According to DFT-r2SCAN, PdTiZr2 [P4/mmm, #123] has an optical dielectric constant (real part, 633 nm) of -7.2 and a dielectric loss factor ε″ at 633 nm wavelength of 21.

At the DFT-r2SCAN level, Au2Ge2Y [I4/mmm, #139] shows an optical dielectric constant (real part, 633 nm) of 3.0 and a dielectric loss factor ε″ at 633 nm wavelength of 17.

According to DFT-r2SCAN, LaCu2Ga3 [P6/mmm] has an optical dielectric constant (real part, 633 nm) of -9.8 and a dielectric loss factor ε″ at 633 nm wavelength of 25.

According to DFT-r2SCAN, PdInGa4 [I4/mcm] has an optical dielectric constant (real part, 633 nm) of -18 and a dielectric loss factor ε″ at 633 nm wavelength of 33.